We ran r²SCAN+rVV10 on ZrOTe in P4/nmm and found that its mean linear thermal expansion coefficient at room temperature within the full quasi-harmonic approximation (r2SCAN) is 12.1 ppm/K, its percentage of the positive CTE contribution offset by negative-Grüneisen modes at room temperature (r2SCAN) is 0.00 %, its min. directional CLTE (r2SCAN, 300 K) is 9.0 ppm/K and its largest principal value of the r²SCAN thermal expansion tensor at room temperature is 14.9 ppm/K.

We ran AMSET, without screening, in r²SCAN with spin-orbit coupling on AlBiTeO₆ in P312, No. 149 (temperature: 900, carriers: electrons, doping: 19) and found that its n-type carrier mobility at 900 K computed with AMSET is 2 cm²/Vs, its Seebeck coefficient calculated with AMSET at 900 K and an electron concentration of 10¹⁹ cm⁻³ is -412 μV/K and its peak n-type thermoelectric power factor S²σ at 900 K from AMSET is 2.3 μW/(cm K²).